Relaxed structures from a DFT study of Hf on Ge's site in GeO2 (P3121)

They can include metastable forms and reference structures, such as a clean host or a free molecule. Learned potentials proposed many of the starting structures, and made any amorphous part.

A periodic cell (Ge41HfO84, charge +1, net moment 1 μB), relaxed in HSE06:
126
Lattice="-2.4936 4.3191 -11.3491 12.4682 -4.3191 0 -9.9746 -8.6383 0" pbc="T T T"
Ge 1.353 -6.296 -11.344
Ge -3.654 -6.209 -11.335
Ge -1.104 -1.976 -11.325
Ge 3.82 -1.956 -11.316
Hf -3.495 2.548 -11.276
O -6.76 -0.409 -10.86
O -9.18 -4.758 -10.849
O 0.757 -4.759 -10.811
O -4.271 -4.663 -10.847
O -1.729 -0.447 -10.783
O 3.254 -0.405 -10.81
O 8.225 -0.145 -10.634
O 1.221 -7.397 -10.002
O -6.262 -2.984 -9.958
O 3.713 -3.024 -9.957
O -3.715 1.193 -9.953
O 1.231 1.294 -9.99
O -3.887 -7.209 -9.916
O -1.236 -3.026 -9.944
Ge -10.198 -4.36 -9.492
Ge 4.746 -4.332 -9.459
Ge -5.251 -4.303 -9.448
Ge -0.219 -4.334 -9.433
Ge -2.708 -0.111 -9.383
Ge 2.252 0.004 -9.439
Ge 7.131 0.184 -9.318
O 6.223 -1.257 -8.951
O -1.287 2.962 -9.025
O -6.29 -5.597 -8.935
O -1.25 -5.627 -8.905
O 3.718 -5.629 -8.938
O -3.73 -1.407 -8.886
O 1.245 -1.315 -8.934
O -4.249 -3.968 -8.058
O -9.258 -3.932 -8.094
O 0.778 -3.92 -8.066
O 5.779 -3.891 -8.129
O 3.242 0.431 -8.076
O -1.73 0.378 -8.032
O -1.881 -8.13 -7.914
Ge -6.121 -6.664 -7.567
Ge 3.843 -6.714 -7.582
Ge 1.388 -2.376 -7.559
Ge 6.375 -2.351 -7.595
Ge -1.132 1.948 -7.593
Ge -1.139 -6.621 -7.481
Ge -3.62 -2.454 -7.496
O -6.979 -2.625 -7.079
O 8.021 -2.564 -7.077
O 0.518 1.758 -7.097
O -4.481 -6.924 -7.05
O 0.497 -6.921 -7
O -1.985 -2.666 -6.953
O 3.029 -2.598 -7.04
O 0.522 -10.321 -6.232
O 3.018 -6.071 -6.19
O -6.975 -6.017 -6.191
O -4.497 -1.774 -6.156
O 0.519 -1.709 -6.204
O 5.545 -1.733 -6.201
O -1.998 -5.927 -6.136
Ge -8.62 -6.269 -5.695
Ge -3.638 -6.266 -5.674
Ge 6.311 -6.293 -5.692
Ge 3.903 -1.939 -5.685
Ge 8.859 -1.911 -5.696
Ge 1.386 -6.283 -5.646
Ge -1.096 -1.96 -5.633
O -4.321 -4.746 -5.18
O 5.723 -4.747 -5.176
O 3.348 -0.366 -5.202
O 3.226 -9.066 -5.144
O -1.717 -9.023 -5.137
O 0.783 -4.732 -5.14
O -1.71 -0.414 -5.123
O -8.755 -7.378 -4.357
O -3.753 -7.321 -4.295
O 1.239 -7.336 -4.267
O -6.342 -3.036 -4.314
O 3.762 -2.991 -4.3
O 8.739 -2.983 -4.319
O -1.188 -2.975 -4.211
Ge 2.307 0.005 -3.86
Ge 2.248 -8.657 -3.764
Ge -2.726 -8.621 -3.775
Ge -5.366 -4.388 -3.848
Ge -0.179 -4.322 -3.752
Ge 4.769 -4.309 -3.786
Ge 9.748 -4.279 -3.79
O 1.377 -1.398 -3.43
O 1.225 -9.969 -3.251
O -6.337 -5.697 -3.283
O 3.726 -5.593 -3.25
O 8.687 -5.596 -3.327
O 6.233 -1.294 -3.264
O -1.228 -5.595 -3.223
O -4.378 -3.939 -2.463
O -6.759 -8.262 -2.417
O -1.746 -8.208 -2.396
O 3.255 -8.229 -2.407
O 0.818 -3.903 -2.381
O 5.812 -3.917 -2.444
O 10.683 -3.932 -2.348
Ge -3.881 -2.369 -2.013
Ge 1.583 -2.383 -2.018
Ge 1.331 -10.999 -1.852
Ge -6.139 -6.731 -1.886
Ge -1.12 -6.681 -1.865
Ge 3.86 -6.683 -1.9
Ge 6.392 -2.37 -1.905
O -2.132 -2.647 -1.476
O 2.968 -11.265 -1.353
O -4.491 -6.93 -1.381
O 5.511 -6.899 -1.38
O 3.186 -2.656 -1.428
O 8.034 -2.592 -1.378
O 0.512 -6.937 -1.335
O 0.714 -1.599 -0.729
O -4.392 -10.37 -0.498
O 0.491 -10.323 -0.487
O -6.984 -6.067 -0.52
O 3.023 -6.054 -0.509
O 7.973 -6.064 -0.529
O -2.006 -5.992 -0.529
Ge -3.64 -6.274 -0.007
Ge 3.937 -1.968 -0.007

A periodic cell (Ge41HfO84), relaxed in HSE06:
126
Lattice="-2.4936 4.3191 -11.3491 12.4682 -4.3191 0 -9.9746 -8.6383 0" pbc="T T T"
Ge -3.648 -6.216 -11.335
Ge -1.123 -1.955 -11.325
O -6.76 -0.41 -10.85
O -9.168 -4.753 -10.841
O 0.757 -4.763 -10.812
O -4.27 -4.669 -10.848
O -1.752 -0.435 -10.777
O 3.254 -0.408 -10.84
O 8.195 -0.179 -10.701
O 1.226 -7.397 -10.003
O -6.266 -2.989 -9.96
O -1.24 -3.024 -9.955
O 3.718 -3.004 -9.983
O 1.238 1.292 -10.001
O -3.869 -7.207 -9.913
O -3.717 1.232 -9.87
Ge -10.194 -4.362 -9.488
Ge -5.251 -4.305 -9.453
Ge 4.74 -4.308 -9.466
Ge 2.264 -0.002 -9.467
Ge -0.222 -4.328 -9.441
Ge -2.724 -0.076 -9.368
Ge 7.152 0.155 -9.368
O -1.255 2.965 -8.985
O -6.288 -5.6 -8.938
O -1.256 -5.618 -8.912
O 3.709 -5.603 -8.938
O -3.731 -1.399 -8.89
O 1.248 -1.31 -8.949
O 6.209 -1.248 -8.942
O -4.254 -3.965 -8.062
O -9.242 -3.913 -8.101
O 0.773 -3.909 -8.075
O 5.761 -3.879 -8.121
O 3.246 0.426 -8.095
O -1.863 -8.144 -7.957
O -1.701 0.358 -8.023
Ge -6.121 -6.671 -7.574
Ge 3.848 -6.693 -7.588
Ge 1.381 -2.363 -7.569
Ge 6.377 -2.343 -7.596
Ge -1.122 1.932 -7.577
Ge -1.146 -6.633 -7.501
Ge -3.622 -2.447 -7.509
O -6.975 -2.599 -7.083
O 8.012 -2.576 -7.059
O 0.527 1.744 -7.071
O -4.485 -6.919 -7.043
O 0.494 -6.912 -7.016
O -1.983 -2.66 -6.985
O 3.021 -2.591 -7.047
O 0.522 -10.337 -6.22
O 3.013 -6.062 -6.196
O -6.97 -6.022 -6.196
O -2.002 -5.946 -6.15
O -4.491 -1.772 -6.161
O 0.513 -1.691 -6.219
O 5.538 -1.724 -6.203
Ge -8.61 -6.265 -5.682
Ge -3.643 -6.254 -5.67
Ge 1.378 -6.272 -5.658
Ge 6.32 -6.29 -5.685
Ge -1.107 -1.954 -5.654
Ge 3.897 -1.937 -5.691
Ge 8.86 -1.93 -5.683
O -4.309 -4.734 -5.167
O 5.724 -4.744 -5.173
O 3.327 -0.371 -5.198
O 3.233 -9.06 -5.141
O -1.715 -9.032 -5.142
O 0.777 -4.728 -5.144
O -1.736 -0.422 -5.129
O -8.741 -7.361 -4.334
O -3.752 -7.323 -4.3
O 1.231 -7.335 -4.286
O -6.352 -3.048 -4.329
O -1.205 -2.998 -4.267
O 3.756 -2.995 -4.313
O 8.727 -2.997 -4.312
Ge -2.722 -8.622 -3.782
Ge 2.243 -8.646 -3.77
Ge -5.326 -4.347 -3.811
Ge -0.191 -4.308 -3.757
Ge 4.764 -4.308 -3.787
Ge 9.712 -4.323 -3.78
Ge 2.302 0.003 -3.843
O 1.359 -1.383 -3.401
O 1.217 -9.951 -3.258
O -6.311 -5.673 -3.282
O 3.719 -5.589 -3.254
O 8.638 -5.606 -3.313
O 6.233 -1.29 -3.265
O -1.229 -5.597 -3.235
O -6.741 -8.249 -2.42
O -1.742 -8.204 -2.405
O 3.231 -8.214 -2.404
O -4.353 -3.92 -2.438
O 0.832 -3.908 -2.403
O 5.794 -3.907 -2.44
O 10.68 -3.913 -2.378
Ge -3.695 -2.389 -1.968
Ge 1.556 -2.379 -1.988
Ge 1.321 -11 -1.871
Ge -6.13 -6.712 -1.893
Ge -1.124 -6.673 -1.871
Ge 3.847 -6.672 -1.895
Ge 6.389 -2.367 -1.904
O -2.065 -2.602 -1.47
O 2.963 -11.254 -1.366
O -4.488 -6.927 -1.374
O 5.485 -6.917 -1.38
O 3.187 -2.64 -1.449
O 8.03 -2.585 -1.379
O 0.508 -6.926 -1.34
O 0.745 -1.644 -0.654
O 7.98 -6.047 -0.557
O -4.397 -10.363 -0.501
O 0.491 -10.314 -0.501
O -6.989 -6.067 -0.525
O -1.999 -6.017 -0.516
O 3.002 -6.029 -0.514
Ge 3.842 -10.621 -0.002
Ge -3.637 -6.267 -0.003
Ge 6.349 -6.269 -0.014
Ge 3.927 -1.966 -0.018
Hf -1.062 -1.852 0.001
